First-principles data

| crystal | case | functional | remark | result |
|---|---|---|---|---|
| NbPd$_3$(001)/Ta$_2$B(001) stack | - | r2SCAN+rVV10 | - | work of separation 5.56 J/m²; shortest distance across 2.74 Å; contact potential -0.35 eV |
| Al$_2$O$_3$(100) (β-gallia type)–Fe(110) interface | - | r2SCAN+rVV10 | - | spacing 2.31 Å |
| P63/mmc Co(10-11) on P2/c NiWO4(010) | - | r2SCAN+rVV10 | this method failed a lab check: work of separation | work of separation 1.67 J/m² |
| Hf-terminated aluminium diboride-structured HfB$_2$(0001)–W(110) interface | - | r2SCAN+rVV10 | - | work of separation 5.23 J/m²; work of adhesion (at most twice the metal's surface energy) 5.23 J/m²; contact angle 70 degrees; spacing 2.54 Å |
| 1L-WSSe (S side down) in contact with graphite | - | r2SCAN+rVV10 | - | unrelaxed work of separation 0.329 J/m²; spacing 3.442 Å; work function of the contact 4.307 eV; change of vacuum level on adding the sheet -0.511 eV |
| TaC(100) on a MgCl$_2$(0001) substrate | - | r2SCAN+rVV10 with HSE06 band edges | this method failed a lab check: a barrier's change between two metals on one substrate | electron barrier 1.06 eV; hole barrier 5.94 eV |
| largely disordered Sc3V on amorphous HfSiO4 with 2 O/nm² between them | - | r2SCAN with HSE06 band edges | a learned potential made the glass; doubtful | hole barrier 4.904 eV |
| ZrO$_2$(001) (baddeleyite type)–RuAl(110) interface | - | r2SCAN+rVV10 with HSE06 band edges | - | electron barrier 1.32 eV |
| Ti$_5$Si$_3$(10$\bar{1}$0) on a trigonal SiO$_2$(10$\bar{1}$0) substrate | - | r2SCAN+rVV10 with HSE06 band edges | this method failed a lab check: a barrier's change between two metals on one substrate | electron barrier 2.85 eV; hole barrier 5.01 eV |
| Rh(110) on an AgI(110) substrate | - | r2SCAN+rVV10 with HSE06 band edges | this method failed a lab check: a barrier's change between two metals on one substrate | electron barrier 2.16 eV; hole barrier 0.11 eV |
| Y2Au on SiGe(110) | - | r2SCAN | - | interface energy -0.80 J/m² |
| Al_Si at the TiSi(010)/Si(110) interface | 1.59 x 10^14 cm^-2 | r2SCAN | an idealized interface; this method failed its lab check | shift of the electron barrier (doped less clean) 0.14 eV |
| β-AlIn$_{0.5}$Ga$_{0.5}$O$_3$–β-Ga$_2$O$_3$ heterointerface, pseudomorphic on β-Ga$_2$O$_3$(010) | - | a dielectric-dependent hybrid+SOC | this method failed a lab check: barrier for holes | hole barrier from the first layer into the second -0.036 eV |
| Pd(100)/NbB(111) stack | - | r2SCAN+rVV10 | - | work of separation 4.81 J/m²; shortest distance across 2.07 Å; contact potential 0.94 eV |
| Zr$_3$GeO$_8$(101) with a K$_2$SO$_4$(001) overlayer | - | r2SCAN+rVV10 with HSE06 band edges | - | valence offset (film less substrate) -0.90 eV; conduction offset (film less substrate) 0.97 eV |
| PtTe/Si(111) | - | r2SCAN | - | interface energy -0.97 J/m² |